Computed values

formula  symmetry  theory  theoretical onset above band gap [eV]  onset of direct absorption at 10 per μm [eV]  direct absorption at 589 nm [per μm]  efficiency of an ideal solar cell 0.5 μm thick by direct absorption [%]
Ca3S2Te  Immm  r2SCAN+rVV10 shifted to the HSE06 gap  0.48  3.82  0.00  4.2